DFT results

DD-RSH-CAM run on AlInP2 (P-4m2, no. 115), Bi-on-Al substitution finished: distance between Bi and its nearest neighbor P in the +2 charge state = 2.58 Å, magnitude of the Bi displacement from its lattice site for defect charge +2 = 0.01 Å, distance between Bi and its nearest neighbor P in the -1 charge state = 2.72 Å, magnitude of the Bi displacement from its lattice site for defect charge -1 = 0.03 Å